HSE06 hybrid DFT predicts that the (11-20) CoPd surface [P-6m2] (slab thickness = 6.6 Å) has a highest spin moment of any atom of 2.499 μB.
r2SCAN meta-GGA predicts that H4Na2NiO10Se2 [P-1] has a highest spin moment of any atom of 1.710 μB.